Computed values

Within r2SCAN+rVV10, TiNb4Sb2Te2 (space group C2/m) is found to have a mean atomic volume of 21.4 Å³/atom.